DFT results

| compound | space group | theory | compression modulus [GPa] |
|---|---|---|---|
| InGaNSb | Pmm2 | DFT-PBEsol | 72 |